Task: estimate the r2SCAN result for Te replacing Se (TeSe) in La2AsSe (space group P4/mmm) (1-in-8 replacement).
Answer: substitution energy 1.09 eV

Q: What does PBEsol give for Ge substituting for Ti in TiSi2 (space group P3212) (1 in 9)?
A: The DOS near E_F (about ±0.4 eV) is 0.417 states/eV per atom.

Q: What does TM give for Pt replacing Cu (PtCu) in 3R-ScCuO2 (1-in-7 replacement) (remark: doubtful: it includes the strain energy of another functional's geometry)?
A: The substitution energy is 1.17 eV.

Task: estimate the PBEsol result for HfZrAsP (space group R3m).
Answer: DOS near E_F (about ±0.4 eV) 0.207 states/eV per atom

Task: estimate the vdW-DF-cx result for a (1 1 0)-oriented surface of TiMo2Al (space group F-43m) (4.4 Å thick film) (remark: doubtful: it includes the strain energy of another functional's geometry).
Answer: surface energy σ 2.53 J m⁻²

Q: What does HSE06 give for Li substituting for Al in hcp Al (space group P63/mmc) (6.25% Li)?
A: The DOS near E_F (about ±0.4 eV) is 0.362 states/eV per atom.

Q: What does HSE06 give for a (11-20)-oriented surface of InSnBr3 (space group R3c) (11.9 Å thick film) (remark: doubtful: the cells may differ in a second way, such as a distortion that only some of them made, so their differences needn't come from the stated change)?
A: The theoretical band gap is 2.93 eV.

Q: What does PBEsol give for a (0 1 0)-oriented surface of Pd3Ni2 (space group C2/c) (13.1 Å thick film)?
A: The surface energy σ is 2.20 J m⁻².

Task: estimate the r2SCAN result for the neutral Pd vacancy (VPd) (next to 7 Ga, 1 Hf and 6 Pd) in HfPd3Ga2 (space group P-3m1) (36 atoms/cell).
Answer: DOS near E_F (about ±0.4 eV) 0.423 states/eV per atom

Task: estimate the HSE06 result for a (0 0 1)-oriented surface of Nb8Pd (space group Fmmm) (13.7 Å thick film) (remark: doubtful: it includes the strain energy of another functional's geometry).
Answer: surface energy σ 2.67 J m⁻²

Q: What does r2SCAN+SOC give for a neutral Au-on-Ti antisite in TiAu4Zn3 (space group P4/mmm) (32-atom cell)?
A: The DOS near E_F (about ±0.4 eV) is 0.423 states/eV per atom.

Q: What does revTPSS give for Bi substituting for As in Ge2As2Te5 (space group P-3m1) (1 in 8) (remark: doubtful: it includes the strain energy of another functional's geometry)?
A: The substitution energy is -0.45 eV.

Q: What does EV93 give for the (101) surface of AuCuIn4 (space group P4/mmm) (11.1 Å film)?
A: The work function is 3.55 eV.

Task: estimate the rVV10 result for a neutral Xe interstitial in VS2N3Br2 (space group P-1) (32-atom cell, from the pure elements).
Answer: formation enthalpy 1.42 eV

Q: What does PBEsol give for a (1 0 0)-oriented surface of NbMo (space group P4/nmm) (4.5 Å thick film)?
A: The surface energy σ is 2.76 J m⁻².

Task: estimate the LDA result for B6P2AsSb3 (space group P3m1).
Answer: theoretical largest energy gap near the Fermi level 0.442 eV and theoretical energy separation between the highest filled and lowest empty states 0.442 eV

Task: estimate the r2SCAN result for a (1 0 0)-oriented surface of CaZn3Al (space group I4mm) (6.2 Å thick film).
Answer: avg. NN distance r_NN 2.627 angstrom, film thickness (nucleus to nucleus) 4.789 angstrom and minimum nearest-neighbour distance 2.431 angstrom

Task: estimate the LDA result for a (010) slab of KLi2Sb (approximately 14 Å thick, indexed in the unit cell of the ordered structure).
Answer: E_vac − E_CBM 2.26 eV

Q: What does r2SCAN+D3(BJ) give for a freestanding sheet of NbW2MoS8 (space group Pm) (2-layer)?
A: The work function is 6.00 eV.

Q: What does r2SCAN give for Sc2NbZn (space group P4/mmm)?
A: The lattice parameter a is 3.123 angstrom and the cell length c is 8.005 angstrom.

Task: estimate the LAK result for MgLaRh4 (space group F-43m).
Answer: DOS near E_F (about ±0.4 eV) 0.885 states/eV per atom

Q: What does PBEsol give for Pb replacing Al (PbAl) in ordered Ga0.75Al0.25Sb (space group C2221) (1-in-4 replacement)?
A: The theoretical energy separation between the highest filled and lowest empty states is 0.000 eV.

Q: What does PET-OMAD-S (machine-learned potential) give for the neutral Ta vacancy (VTa) in ScTaC2 (space group Pmmn) (32-atom cell, chemical potentials of the pure elements)?
A: The formation enthalpy is 9.26 eV.

Task: estimate the HISS result for a (11-20)-oriented surface of TlCoBiCl6 (space group P312) (6.7 Å thick film).
Answer: net magnetization 0.33 μB/atom